| formula | symmetry | case | theory | remark | result |
|---|---|---|---|---|---|
| Hf4PdCd | C2/m, No. 12 | uniaxial [010] strain of -1% | PBE | - | longest distance from Cd to its first shell of neighbours 3.250 Å; mean transverse strain 0.342 % |
| Cd2ZnO3 | C2/m, No. 12 | - | PBEsol | - | volume 13 Å³ per atom |
| Fe2Co3Pt | Cmmm | -3% biaxial strain in the (001) plane | PBE | - | density of states within about 0.2 eV of the Fermi level 0.942 states/eV per atom; spin polarisation near the Fermi level -66.36 %; largest spin moment on one atom 2.809 μB; energy relative to the unstrained cell 4.709 meV/atom; mean in-plane stress, positive in tension 0.166 GPa |
| ordered AlP0.5As0.5 | P3m1, No. 156 | - | HSEsol | - | calculated smallest direct gap 2.889 eV |
| BaCaZr2O6 | Imm2, No. 44 | - | GLLB-SC | - | calculated band gap 6.7 eV |
| InGa2Sb3 | P3m1, No. 156 | - | PET-MAD-S 1.6+D3(BJ) (machine-learned potential) | without LO-TO splitting | highest zone-center phonon frequency 223 cm⁻¹ |
| Ta2NbN3 | P-62m, No. 189 | pressure: 8 GPa | PBE | - | density of states at the Fermi level 0.118 states/eV per atom |
| Mg6SSe5 | R3 | - | PBEsol | - | calculated smallest direct gap 2.593 eV |
| ScInN2 | P3m1 | - | PBE | - | mean electronic relative permittivity 6.805; long-wavelength refractive index (mean over directions) 2.609; lowest optical phonon at the zone centre (negative if imaginary) 118.7 cm⁻¹ |
| LiHgCl3 | Pm-3m, No. 221 | - | PBE | - | formation energy -0.8 eV per atom |
| Sr2TiSnO6 | Pmm2, No. 25 | at the lattice parameters of Ba2TiSnO6 | optB86b-vdW | doubtful | hole mass (harmonic mean over directions) 1.202 m_e |
| Sr2Ca2Ni3F14 | P-62m, No. 189 | - | r²SCAN | - | net magnetic moment 0.1 μB per atom |